Formula & Symmetry & Theory & Result \\
\hline
AuCo2Hf & P4/mmm & PBEsol & bulk elastic modulus 208 GPa \\
RhAg3Zn4 & P4/mmm & r2SCAN-L & density of states N(E) averaged over approximately EF ± 0.2 eV 0.264 states/eV per atom \\
Li2RbCsCl4 & Amm2 & PBEsol & G_VRH 9.38 GPa; VRH Young's modulus 24.22 GPa; maximum phonon frequency at Γ (simulation cell) 369.2 1/cm; Poisson's ratio (Hill) 0.291; polycrystalline P-wave velocity 3.346 km s⁻¹; S-wave velocity of the polycrystalline material 1.817 km s⁻¹ \\
Ga4InAgTe2S2Se4 & P2 & GW (G₀W₀@r2SCAN) & calculated band gap 1.52 eV \\